DFT results

Q: What does r2SCAN+rVV10 give for Hf₀.₇₅Zr₀.₂₅O₂:Ge (Pca2₁, Ge on 6.25% of cation sites) (zero stress, one Hf₂₃Zr₇Ge₂O₆₄ special quasirandom structure (SQS)) (remark: not checked against measurements)?
A: The orientationally averaged ε∞ is 4.76.

Q: What does r2SCAN+rVV10 give for monoclinic P21/c HfO₂ with 6.25% cation-site Na doping and 4.69% of O sites vacant for charge compensation (zero stress, one Hf₃₀Na₂O₆₁ special quasirandom structure (SQS)) (remark: not checked against measurements)?
A: The orientationally averaged ε∞ is 4.39.